Compound	Space group	System	Theory	Remark	Conduction-band effective mass [m₀]
YSc2Ga2N5	R3m	on the lattice of YSc2In2N5	r2SCAN	-	0.49
Mg2AgGaSeO3	Cm, No. 8	-	HSE06	-	0.23
C6H6N2O4S	Cc, No. 9	+2.25% shear, axes [001] and [010]	HSE06+D3	doubtful	4.65
hexaiodobenzene (C6I6)	-	(001) plane strained biaxially by -2.25%, remaining dimensions unchanged	HSE06+D3	-	0.61
beryllium cadmium mercury selenide (BeCdHgSe3)	Cm, No. 8	-	TASK	-	0.16
Zn5SeTe4	Cm, No. 8	+2% strain applied along the [001] axis	PBEsol	-	0.08
SrGeBr6	Fm-3m, No. 225	-	r2SCAN	-	0.35
barium lead tin oxide (BaPbSn2O6)	Pmm2, No. 25	(010) plane strained biaxially by -4.5%, remaining dimensions unchanged	TPSS	-	0.29
CsHgN3O6	R3, No. 146	under biaxial strain of -3% in the (0001) plane	WC	-	0.45
MgCu2F12	P-4m2	at 0.5 GPa	optB88-vdW	doubtful: the gap is so narrow that the bands may be inverted	0.84
C40H42	P-1, No. 2	1 GPa	SCC-DFTB+LJ (tight binding)	doubtful	8.94
C2Cl4N3P	Cmcm, No. 63	-2% strain applied along the [001] axis	r2SCAN+rVV10	doubtful	3.52
sodium indium bismuth bromide (Na2InBiBr6)	R3, No. 146	-	r2SCAN	doubtful	1.07
AgScSiSe4	I-4	-	PBEsol	-	0.69
Hg2SiSe4	I-42m, No. 121	-	PBEsol	-	0.11
FeSbTe	P21/c, No. 14	-	r2SCAN	doubtful	2.76
GeAt2	P63mc, No. 186	-	rev-vdW-DF2	-	0.17
LaSc3Se6	Imm2	-	PBEsol	-	0.55
C7H6ClNO2	P-1, No. 2	4.5 GPa	LDA	-	4.10
cesium palladium mercury chloride (Cs2PdHg2Cl8)	C2/m, No. 12	-	rVV10	-	1.64
CuCN	P6mm	-	PBEsol+D3(BJ)	doubtful: it relaxed to a cell whose proportions differ from the given one's by over 8%	0.24
Si3GeC2	Cmc21, No. 36	+1% strain applied along the [100] axis	LDA	-	0.31
thallium indium chloride (TlInCl6)	C2, No. 5	under biaxial strain of -3.6% in the (001) plane	mBEEF	-	1.10
Ba2SOCl2	C2, No. 5	-	HSE06+D3	-	0.96
barium strontium mercury oxide (Ba2SrHgO4)	P2/m, No. 10	-	r2SCAN	-	0.39
Ta4Fe2NiPtSn4	I-4	-	LDA	-	0.78
Ge2H4O2SSe	Pc, No. 7	2 GPa	r2SCAN+D3(BJ)	-	0.83
gallium indium nitride (GaIn2N3)	Imm2, No. 44	-	TASK	-	0.09
C20H10Br8O4	P-1, No. 2	-	LDA	doubtful	1.92
rhombohedral Lu6MoO12	R-3	-	rSCAN	doubtful	2.86
Co8P8Te5Se3	P1, No. 1	under biaxial strain of -2% in the (001) plane	r2SCAN	-	1.33
Sn2SeTe	Pmn21	+2.4% uniaxial strain along [100]	TASK	-	0.23